At the LAK ΔSCF on r2SCAN geometries level, a Ga atom (neighbours O at 1.82, 1.85, 1.86 and 1.86 Å; nearest metal Ga at 2.94 Å; 3.04 Å from the defect) at interstitial H (charge +1; as a hydroxyl; nearest metals Zn at 2.4 Å, Zn at 2.5 Å, Ga at 2.6 Å, Zn at 2.7 Å and Ga at 3.0 Å) in a-Ga-Zn-O (cation ratio Ga:Zn = 2:1) (remark: not checked against measurements; a learned potential made the glass; includes a lasting rearrangement of the glass; without the cell's charged background, about 0.2 eV higher per unit of positive charge) shows a ΔBE(Ga 2p) relative to the Ga mean in the defect-free film of -0.24 eV.